Within HSE12s, Nb8Te3S [I4mm] (remark: doubtful: it includes the strain energy of another functional's geometry) is found to have a mixing enthalpy with respect to P4/nmm Nb2Te and P4/nmm Nb2S of 3.444 meV atom⁻¹.
Within HSE12s, Nb8TeS3 [No. 107] (remark: doubtful: it includes the strain energy of another functional's geometry) is found to have a mixing enthalpy with respect to P4/nmm Nb2Te and P4/nmm Nb2S of 1.379 meV atom⁻¹.